Task: estimate the DFT-LDA result for a sheet of W2S3Te [Cm] (3 layers) (remark: doubtful).
Answer: electron affinity 5.91 eV

Q: What does r2SCAN+SOC give for a neutral Se monovacancy (V_Se) (next to 3 Cu and 1 Si) in Cu2SiSe3 [No. 44] (30-atom cell, from the pure elements) (remark: doubtful: it includes the strain energy of another functional's geometry)?
A: The energy of formation is 2.17 eV.

Q: What does PBEsol+DMFT give for CoCuSn4 [No. 123]?
A: The highest long-lived on-site d-electron moment in the paramagnetic (PM) phase is 0.176 μ_B, the largest instantaneous d-shell magnetic moment is 1.355 μ_B and the mass enhancement factor is 1.216.

Q: What does r2SCAN+D3(BJ) give for TaSn2S3Te2Se [Cm]?
A: The average nearest-neighbor distance around Se (CN = 3) is 2.677 Å and the average nearest-neighbor distance around Te (CN = 3) is 2.897 Å.

Q: What does HISS give for the (11-20) surface of Hf3C2 [R-3m] (6.5 Å film)?
A: The calculated band gap E_g is 0.00 eV.

Task: estimate the hybrid DFT (HSE06) result for Ni2BiSbAsP [No. 4].
Answer: calculated band gap E_g 0.00 eV

Q: What does DFT (PBEsol) give for CaYSn2 [P4/mmm]?
A: The density of states within about 0.4 eV of the Fermi energy is 0.584 states/eV per atom, the G_Hill is 26.39 GPa, the E_VRH is 67.84 GPa, the elastic tensor component C11 is 82.33 GPa, the elastic tensor component C12 is 27.10 GPa and the elastic tensor component C13 is 39.84 GPa.

Q: What does hybrid DFT (HSE06) give for Ba2RhAuN [No. 123]?
A: The calculated band gap E_g is 0.00 eV.

Task: estimate the DFT (r2SCAN) result for a (1 0 0)-oriented surface of TiTa2W8 [No. 12] (15.6 Å film).
Answer: surface energy 3.62 J/m2

Q: What does DFT (r2SCAN) give for a (1 1 0)-oriented surface of Ba2Sr8Mg [No. 12] (12.1 Å film)?
A: The calculated band gap E_g is 0.00 eV.

Q: What does MS1 give for K2Ni4TeSe3 [Amm2]?
A: The calculated band gap E_g is 0.00 eV.

Q: What does r2SCAN+rVV10 give for the (010) surface of PtNiZn3 [C2/c] (13.6 Å film)?
A: The density of states within about 0.2 eV of the Fermi energy is 0.287 states/eV per atom.

Task: estimate the DFT (PBEsol) result for a neutral Si antisite on the Mo site (Si_Mo) (next to 9 Ge and 1 Si) in WMo3Ge5Si3 [No. 99] (48-atom cell, from the pure elements).
Answer: energy of formation 4.00 eV

Task: estimate the r2SCAN+rVV10 result for Co6NiCu3 [P3m1].
Answer: heat of formation 0.06 eV per atom

Q: What does DFT (r2SCAN) give for a neutral Nb antisite on the W site (Nb_W) in TiNbWN3 [No. 156] (24-atom cell)?
A: The density of states within about 0.4 eV of the Fermi energy is 0.302 states/eV per atom.

Q: What does MACE-MPA-0 (machine-learned potential) give for the (110) surface of La5Ga4Al [P4/mmm] (10.5 Å film)?
A: The surface energy is 0.78 J/m2.